DFT results

| Compound | Theory | Remark | Result |
|---|---|---|---|
| BP(110) [F-43m] deposited on LaAlO₃(110) [Pm-3m] | r2SCAN+rVV10 | - | work of separation 1.50 J m⁻²; minimum interfacial distance 1.47 Å; interface dipole 1.90 eV |
| two-layer Pb₂Bi₂S₅ | r2SCAN+rVV10 | this method failed a lab check: work of separation | work of separation 0.283 J m⁻² |
| CuAl(001) [C2/m] deposited on Bi₂Te₃(0001) [R-3m] | r2SCAN+rVV10 | this method failed a lab check: work of separation | work of separation 0.98 J m⁻² |
| TaTe₂(20-1) [C2/m] deposited on TeO₂(100) [P4₁2₁2] | r2SCAN+rVV10 | this method failed a lab check: work of separation | work of separation 0.22 J m⁻² |